{"compound": "MnP2O6", "space_group": "C2/c", "method": "r2SCAN+U", "highest phonon frequency ω_max [cm-1]": 1364, "highest longitudinal-optic mode frequency at the Brillouin zone centre [cm-1]": 1352, "phonon band center [cm-1]": 512, "θD (from mean phonon frequency) [K]": 981, "max. phononic bandgap width [cm-1]": 110, "zero-point vibrational energy [meV/atom]": 95.1}
{"compound": "AgBiCr2O8", "space_group": "I-4", "system": "electrons", "method": "HSE06+SOC", "highest power factor normalised by the relaxation time at 300 K [×10¹⁰ W/(m K² s)]": 16, "highest power factor normalised by the relaxation time at 600 K [×10¹⁰ W/(m K² s)]": 31, "highest power factor normalised by the relaxation time at 900 K [×10¹⁰ W/(m K² s)]": 37}
{"compound": "bcc Fe", "space_group": "Im-3m", "method": "DFT-r2SCAN", "mean force-constant self-term for Fe [N/m]": 161}
{"compound": "baddeleyite-type TiO2", "space_group": "P21/c", "system": "positive charge carriers (holes)", "method": "HSE06+SOC", "Seebeck coefficient α for a doping density of 1e+18/cm³ at 600 K [μV/K]": 751, "Seebeck coefficient α for a doping density of 1e+19/cm³ at 600 K [μV/K]": 553, "Seebeck coefficient α for a doping density of 1e+20/cm³ at 600 K [μV/K]": 357, "Seebeck coefficient α for a doping density of 1e+21/cm³ at 600 K [μV/K]": 174}
{"compound": "Ba2SrCaSe4", "space_group": "P2/m", "system": "electron carriers", "method": "r2SCAN+SOC", "Seebeck coefficient α for a doping density of 1e+18/cm³ at 300 K [μV/K]": -482, "Seebeck coefficient α for a doping density of 1e+19/cm³ at 300 K [μV/K]": -290, "Seebeck coefficient α for a doping density of 1e+20/cm³ at 300 K [μV/K]": -126, "Seebeck coefficient α for a doping density of 1e+21/cm³ at 300 K [μV/K]": -32}
{"compound": "La4Zr3O12", "space_group": "P1", "method": "DFT-r2SCAN", "remark": "signs depend on the cell's orientation", "Pockels tensor component r43 [pm/V]": -0.61, "Pockels tensor component r33 [pm/V]": -0.37, "Pockels tensor component r62 [pm/V]": 0.34, "Pockels tensor component r42 [pm/V]": 0.20, "Pockels tensor component r32 [pm/V]": -0.16, "Pockels tensor component r41 [pm/V]": 0.02}
{"compound": "CaRu2As2", "space_group": "I4/mmm", "method": "r2SCAN+SOC", "remark": "The undoped crystal's own electrons and holes change the coefficient by 10 μV/K or more up to 10²¹ per cm³ at 300 K, up to 10²¹ at 600 K and up to 10²¹ at 900 K, and the second set's often at heavier doping and lower temperature too. Those values, of which some even have their sign reversed, hang on the overlap, and on giving electrons and holes the same relaxation time. r2SCAN can close a real gap. HSE06 gives these bands no gap", "intrinsic electrical conductivity in the a direction divided by the relaxation time at 300 K [×10¹⁸ per Ω m s]": 240, "intrinsic electrical conductivity in the a direction divided by the relaxation time at 600 K [×10¹⁸ per Ω m s]": 240, "intrinsic electrical conductivity in the a direction divided by the relaxation time at 900 K [×10¹⁸ per Ω m s]": 240, "intrinsic electrical conductivity in the c direction divided by the relaxation time at 300 K [×10¹⁸ per Ω m s]": 420, "intrinsic electrical conductivity in the c direction divided by the relaxation time at 600 K [×10¹⁸ per Ω m s]": 420, "intrinsic electrical conductivity in the c direction divided by the relaxation time at 900 K [×10¹⁸ per Ω m s]": 420}
{"compound": "Ba2Cd2O2TeSe", "space_group": "P3m1", "system": "at 300 K", "method": "r2SCAN+rVV10", "κL,a [W/m-K]": 3.3, "κL along b [W/m-K]": 3.3, "lattice thermal conductivity κl in the c direction [W/m-K]": 1.7}
{"compound": "rock-salt RbI", "method": "r2SCAN+rVV10", "highest phonon frequency ω_max [cm-1]": 107, "highest longitudinal-optic mode frequency at the Brillouin zone centre [cm-1]": 107, "phonon band center [cm-1]": 62, "θD (from mean phonon frequency) [K]": 118, "max. phononic bandgap width [cm-1]": 0, "zero-point vibrational energy [meV/atom]": 11.5, "experiment": "zone-centre LO phonon = 103 cm⁻¹ (infrared reflectivity oscillator fit), Debye temperature = 115 K (calorimetric, fit at T near theta/2)"}
{"compound": "γ-Ba4Ta2O9", "space_group": "P63/m", "method": "DFT-r2SCAN", "frequency-pressure slope of the highest phonon mode [cm-1/GPa]": 7.3, "Grüneisen constant of the highest-frequency vibration": 0.74, "lowest mode Grüneisen constant from 50 cm-1 upwards": -1.8, "volumetric elastic modulus [GPa]": 81}
{"compound": "2H-AgGaO2", "system": "at 600 kelvin", "method": "DFT-r2SCAN", "frequency at 50% cumulative lattice thermal conductivity for 100 nm grains [cm-1]": 116, "frequency at 90% cumulative lattice thermal conductivity for 100 nm grains [cm-1]": 286}
{"compound": "KAuSe2", "space_group": "P4/mbm", "system": "electron carriers", "method": "r2SCAN+SOC", "remark": "The undoped crystal's own electrons and holes change the coefficient by 10 μV/K or more up to 10¹⁹ per cm³ at 900 K, and the second set's often at heavier doping and lower temperature too. Those values hang on the gap, and on giving electrons and holes the same relaxation time. r2SCAN usually makes a gap too narrow. HSE06 gives these bands a gap of 1.60 eV", "Seebeck coefficient α for a doping density of 1e+18/cm³ at 600 K [μV/K]": -749, "Seebeck coefficient α for a doping density of 1e+19/cm³ at 600 K [μV/K]": -552, "Seebeck coefficient α for a doping density of 1e+20/cm³ at 600 K [μV/K]": -354, "Seebeck coefficient α for a doping density of 1e+21/cm³ at 600 K [μV/K]": -165}
{"compound": "Cu2CdGeSe2S2", "space_group": "C2", "method": "r2SCAN+SOC", "remark": "The undoped crystal's own electrons and holes change the coefficient by 10 μV/K or more up to 10¹⁸ per cm³ at 600 K and up to 10¹⁹ at 900 K, and the second set's often at heavier doping and lower temperature too. Those values, of which some even have their sign reversed, hang on the gap, and on giving electrons and holes the same relaxation time. r2SCAN usually makes a gap too narrow. HSE06 gives these bands a gap of 1.18 eV", "σ/τ (undoped, 300 K) [×10¹⁸ per Ω m s]": 0.00034, "σ/τ (undoped, 600 K) [×10¹⁸ per Ω m s]": 0.071, "σ/τ (undoped, 900 K) [×10¹⁸ per Ω m s]": 0.51}
{"compound": "rock-salt SnTe", "space_group": "Fm-3m", "system": "Te 3d XPS peak, reference: NiTe2, in space group 164", "method": "DFT-r2SCAN", "EB referred to the Fermi level [eV]": 573.25, "ΔBE [eV]": 0.63, "initial-state contribution to the binding energy shift [eV]": -0.05, "core-hole screening contribution to the binding energy shift [eV]": 0.68}
{"compound": "RbSbB2O6", "space_group": "Cc", "method": "DFT-r2SCAN", "single-crystal elastic constant C44 [GPa]": 61.2, "single-crystal elastic constant C55 [GPa]": 85.7, "single-crystal elastic constant C66 [GPa]": 39.8, "single-crystal elastic constant C15 [GPa]": 30.8, "single-crystal elastic constant C25 [GPa]": 22.0, "single-crystal elastic constant C35 [GPa]": 5.2}
{"compound": "NaDySe2", "space_group": "R-3m", "system": "at 600 kelvin", "method": "r2SCAN+rVV10", "κL,a [W/m-K]": 2.2, "κL along b [W/m-K]": 2.2, "lattice thermal conductivity κl in the c direction [W/m-K]": 0.84}
{"compound": "WMo2Se2S4", "space_group": "P3m1", "method": "r2SCAN+rVV10", "energy of the nonpolar reference structure relative to the polar phase [meV/atom]": 84.1}
{"compound": "Ba3TeO6", "space_group": "R-3", "system": "at 600 kelvin", "method": "DFT-r2SCAN", "frequency at 50% cumulative lattice thermal conductivity [cm-1]": 36, "frequency at 90% cumulative lattice thermal conductivity [cm-1]": 106}
{"compound": "CaMg2MnS4", "space_group": "I4/mmm", "method": "DFT-r2SCAN", "phonon free energy at 50 K [meV/atom]": 37, "phonon free energy at 100 K [meV/atom]": 35, "phonon free energy at 200 K [meV/atom]": 20, "phonon free energy at 298 K [meV/atom]": -5, "phonon free energy at 600 K [meV/atom]": -124, "phonon free energy at 1000 K [meV/atom]": -341}
{"compound": "tapiolite-(Mn) (MnTa2O6)", "system": "at 600 kelvin", "method": "r2SCAN+U", "frequency at 50% cumulative lattice thermal conductivity [cm-1]": 72, "frequency at 90% cumulative lattice thermal conductivity [cm-1]": 271}
{"compound": "stannite-type Cu2CdGeTe4", "method": "r2SCAN+SOC", "remark": "The undoped crystal's own electrons and holes change the coefficient by 10 μV/K or more up to 10¹⁹ per cm³ at 300 K, up to 10²⁰ at 600 K and up to 10²⁰ at 900 K, and the second set's often at heavier doping and lower temperature too. Those values, of which some even have their sign reversed, hang on the gap, and on giving electrons and holes the same relaxation time. r2SCAN usually makes a gap too narrow. HSE06 gives these bands a gap of 0.48 eV", "intrinsic electrical conductivity in the a direction divided by the relaxation time at 300 K [×10¹⁸ per Ω m s]": 0.91, "intrinsic electrical conductivity in the a direction divided by the relaxation time at 600 K [×10¹⁸ per Ω m s]": 2.9, "intrinsic electrical conductivity in the a direction divided by the relaxation time at 900 K [×10¹⁸ per Ω m s]": 5.5, "intrinsic electrical conductivity in the c direction divided by the relaxation time at 300 K [×10¹⁸ per Ω m s]": 0.87, "intrinsic electrical conductivity in the c direction divided by the relaxation time at 600 K [×10¹⁸ per Ω m s]": 2.7, "intrinsic electrical conductivity in the c direction divided by the relaxation time at 900 K [×10¹⁸ per Ω m s]": 4.9}
{"compound": "Y2C electride", "space_group": "R-3m", "system": "at 600 kelvin", "method": "r2SCAN+rVV10", "frequency at 50% cumulative lattice thermal conductivity [cm-1]": 76, "frequency at 90% cumulative lattice thermal conductivity [cm-1]": 147}
{"compound": "Pd3Te2", "space_group": "Cmcm", "method": "DFT-r2SCAN", "minimum Pd–Te interatomic distance [Å]": 2.66}
{"compound": "CuMgInTe3", "space_group": "Cm", "method": "r2SCAN+rVV10 and r2SCAN", "electron polaron coupling constant α": 0.212, "binding energy of the electron polaron [meV]": 5.0, "e⁻ polaron eff. mass [m_0]": 0.12, "Frohlich coupling strength for holes": 0.444, "Eb (hole polaron) [meV]": 11, "average ħω_LO [meV]": 24}
{"compound": "MgTiN2", "space_group": "R-3m", "system": "positive charge carriers (holes)", "method": "HSE06+SOC", "Seebeck coefficient α for a doping density of 1e+18/cm³ at 600 K [μV/K]": 592, "Seebeck coefficient α for a doping density of 1e+19/cm³ at 600 K [μV/K]": 395, "Seebeck coefficient α for a doping density of 1e+20/cm³ at 600 K [μV/K]": 208, "Seebeck coefficient α for a doping density of 1e+21/cm³ at 600 K [μV/K]": 95}
{"compound": "PtSiSb", "space_group": "Pbca", "system": "electrons", "method": "HSE06+SOC", "Seebeck coefficient α for a doping density of 1e+18/cm³ at 300 K [μV/K]": -490, "Seebeck coefficient α for a doping density of 1e+19/cm³ at 300 K [μV/K]": -293, "Seebeck coefficient α for a doping density of 1e+20/cm³ at 300 K [μV/K]": -106, "Seebeck coefficient α for a doping density of 1e+21/cm³ at 300 K [μV/K]": -48}
{"compound": "Li10B14O25Cl2", "space_group": "F23", "method": "DFT-HSE06", "high-frequency dielectric constant": 2.66, "refractive index": 1.63, "double refraction": 0.000, "normal-incidence reflectance below the band gap": 0.057, "optical polarizability [Å³ per formula unit]": 37.6}
{"compound": "Mn2VO3(PO4)", "space_group": "Cm", "method": "r2SCAN+U", "formation energy [eV atom⁻¹]": -2.41}
{"compound": "BaErAgS3", "space_group": "C2/m", "method": "DFT-r2SCAN", "gravimetric heat capacity at constant volume (298 K) [J/(g K)]": 0.278}
{"compound": "Sr2NbN3", "space_group": "C2/c", "system": "at 600 K", "method": "DFT-r2SCAN", "percentage ratio of third-order to harmonic forces under classical thermal sampling": 20, "percentage contribution of four-phonon processes to the scattering of heat-carrying phonons": 14, "off-diagonal contribution to lattice thermal conductivity in percent": 38}
{"compound": "shandite-type Rh3Pb2Se2", "method": "PBEsol+SOC", "ħω_p,a [eV]": 2.9, "Drude plasma energy ħω_p in the c direction [eV]": 2.5}
{"compound": "Y3InO6", "space_group": "Cmc21", "system": "at 300 kelvin", "method": "DFT-r2SCAN", "κL along a in a single 100 nm grain [W/m-K]": 2.5, "intragrain lattice thermal conductivity along b for a grain size of 100 nm [W/m-K]": 2.4, "lattice thermal conductivity along the c axis within a single 100 nm grain [W/m-K]": 3.5}